Calculated properties

Crystal  Symmetry  Functional  Surface energy [J/m²]
tetragonal Zr<sub>4</sub>CuP(2 0 1) slab  P4/mcc  r2SCAN meta-GGA  1.92
orthorhombic CaVO<sub>3</sub>(1 0 0) slab  -  r2SCAN meta-GGA  1.06